{"formula": "FeMn₂Si", "sg": "F4̄3m", "xc": "r2SCAN", "density [g/cm³]": 7.13, "cohesive energy [eV/atom]": 4.17, "states at Fermi level [per eV per atom]": 0.39}
{"formula": "MnTcAs", "sg": "P6̄2m", "case": "double counting: fixed, kelvin: 600", "xc": "PBEsol+DMFT at 600 K with a fixed double counting, paramagnetic", "paramagnet's gap by DMFT [eV]": 0.0, "paramagnet's largest lasting local moment along one axis by DMFT [μB]": 3.5, "largest instantaneous local moment along one axis by DMFT [μB]": 3.63}
{"formula": "SnPdF₆", "sg": "R3̄", "xc": "r2SCAN", "largest atomic moment [μB]": 1.46, "magnetisation [T]": 0.00, "lead of parallel spins over the best other order [meV per magnetic atom]": -5}
{"formula": "K₂B₃H₁₁", "sg": "Cm", "xc": "PBE", "energy of formation [eV/atom]": -0.30}